Computed values

1. HfNiSi2 in P4/mmm, on the lattice of TiNiSi2: GGA-PBE calculated band gap 0.0 eV